When the reaction N2O* → NO* + N* on Ru(0001) precovered with 1.3 dmbd per nm² (1.59 nm² cell, dmbd: 2,3-dimethylbutadiene) is calculated with RPBE//rev-vdW-DF2 (remark: the clean surface's value is doubtful; the clean surface's cell may differ in width), the ΔE_TS relative to the clean surface (gas-phase reference for both) is -0.06 eV.
When ZnEt2 adsorbed on hydroxylated monoclinic ZrO2(-111), with 2.3 terminal OH, 2.3 bridging OH and 2.3 H2O per nm² (coverage 0.75 per nm², intact) is calculated with ωB97M-V//r2SCAN+rVV10 (remark: not checked against measurements), the E_slab+ads − E_slab − E_ads,free is -1.07 eV.
When Al(C2H5)(MeCp) adsorbed on Al-terminated D023-ZrAl3(110) is calculated with rev-vdW-DF2 (remark: some starts fell apart, so it may be short-lived), the shortest bond from adsorbate Al to surface Al is 2.73 Å, the shortest Al-Zr distance (adsorbate Al, surface Zr) is 2.90 Å, the shortest C-Al distance (adsorbate C, surface Al) is 2.26 Å, the longest Al–C bond in the adsorbed species is 2.27 Å and the r_max(C–C), adsorbate-internal bonds is 1.54 Å.
When the aqueous cleavage of the Si-O bond of SiF-O at a corner of the cube Si8O12, whose other corners bear H (a cluster model of SiO2) by water (3 further explicit waters, in pure water, an alternative to the lowest path found, associative path) is calculated with LC-ωPBE-D3(BJ)/SMD//B3LYP-D4 (remark: this method missed its lab check), the activation free energy at 25 °C (largest rise from the reactants or any earlier minimum) is 63.7 kJ mol⁻¹.
We ran r2SCAN with HSE06 band edges on the point defect Pb(Ta) in ferroelectric LiTaO3 (space group #161) (remark: a charge may not be stable; a further charge may be stable; this method missed its lab check) and found that its highest stable defect charge state is 3 e.
When Rh on Hf's site in monoclinic HfO2 (space group P21/c) (charge +2, spin 3/2, about C1 symmetry, nucleus: O with 1 Rh at 2.13 Å and 3 Hf at 2.20 to 2.45 Å, 2.13 Å from the atom with the most spin) is calculated with hybrid DFT (HSE06) (remark: a lower, rearranged state exists), the ¹⁷O A-tensor eigenvalue of smallest magnitude is -0.32 MHz, the oxygen-17 hyperfine interaction tensor eigenvalue with the middle absolute value is -4.67 MHz, the ¹⁷O principal hyperfine coupling constant (largest in magnitude) is -9.34 MHz and the core contribution to the ¹⁷O Fermi contact term is 3.00 MHz.
We ran PBEsol on HSE06 geometries on the H(i)–F(O) pair in α-quartz GeO2 (space group #152) (charge +1, spin 1/2, about C1 symmetry, nucleus: O with 1 H at 0.99 Å and 2 Ge at 1.83 to 1.94 Å, 1.94 Å from the atom with the most spin) (remark: this charge is never the stable one) and found that its isotropic ¹⁷O HFCC is -160 MHz, its uniaxial hyperfine constant b of the oxygen-17 nucleus (A∥ = a + 2b) is -11.5 MHz, its ¹⁷O C_Q is 8.74 MHz and its site spin magnetisation (Voronoi-cell integration) is 0.085 electrons.
We ran optB88-vdW//rev-vdW-DF2 on the reaction HCOOH* → HCO* + OH* on Rh(211) precovered with 2.8 CH2CHCH2 per nm² (1.07 nm² cell) (remark: the same calculation in rev-vdW-DF2 missed its lab check on clean surfaces' barriers; the layer rearranges into a higher form than its reference, and a lower one may exist; any barrier to entering the layer is left out) and found that its transition-state energy referenced to the vapour-phase reactant is -0.16 eV.
We ran transition-state theory with Eckart tunneling on PW6B95-D3(BJ)//ωB97X-D3(BJ) on the gas-phase protolysis SiH(N(CH3)2)3 + CH3OH → Si(N(CH3)2)3(OCH3) + H2 (remark: the same calculation in ωB97M-V missed its lab check on rates) and found that its log10(k_∞/cm³ molecule⁻¹ s⁻¹) at 100 °C is -32.6, its log10(k_∞/cm³ molecule⁻¹ s⁻¹) at 200 °C is -28.9, its log10(k_∞/cm³ molecule⁻¹ s⁻¹) at 300 °C is -26.5 and its log10(k_∞/cm³ molecule⁻¹ s⁻¹) at 400 °C is -24.7.
When the point defect F(i) in alpha-quartz SiO2 (net spin 0 μB at charge +1 and 1 μB at charge 0, in a metastable form at charge +1) is calculated with DFT (r2SCAN) (remark: the same atoms are lower as another defect; one charge would lose its carrier to a band; such energies were too low in their lab check), the vertical transition energy for radiative electron capture, initial charge state +1 is 1.89 eV and the vertical optical ionization energy, hole to the valence band, initial charge state +1 is 4.72 eV.
We ran r2SCAN with semicore states on an In atom (bonded to 6 O at 2.08 to 2.52 Å) in amorphous In-Ga oxide (In:Ga = 2:1) (defect-free, quenched sample 4) (remark: such values missed their lab check, which had only other elements; a learned potential made the glass) and found that its QCC C_Q for In-115 is 336 MHz.
We ran r2SCAN on HSE06 geometries on P on Si's site next to P on Si's site in ZrSiO4 (space group I41/amd) (charge +1, spin 1/2, about Cs symmetry) (remark: this charge is never the stable one) and found that its total oxygen spin population is 0.20 electrons, its total phosphorus spin population is 0.01 electrons, its total silicon spin population is 0.02 electrons and its total zirconium spin population is 0.77 electrons.